Calculated properties

Formula	System	Theory	Remark	Intrinsic coercive field from the maximum slope of the switching path, forward [MV/cm]	Theoretical intrinsic coercivity from the steepest slope of the polarization-reversal path, backward [MV/cm]
polar orthorhombic (Pca21) ZrO2 with Si on 3.12% of the cation sites and Sn on 3.12% of the cation sites	stress-free, one quasi-random Zr30SiSnO64 cell, uniform polarization reversal with oxygen crossing the cation planes, through Pbcm	r²SCAN+rVV10	this method missed its lab check; real films switch at far lower fields	16.3	16.2